Simulation summary

| Crystal | Symmetry | Case | Method | Result |
|---|---|---|---|---|
| Al₂GaIn₂Sb₅ | R3m, no. 160 | - | GGA-PBEsol | volume per atom 31.2 Å³/atom |
| Ga₂NAs | Cm, no. 8 | -1% biaxial strain in the (001) plane | r²SCAN+D4 | DOS near E_F (about ±0.4 eV) 0.057 states/eV per atom |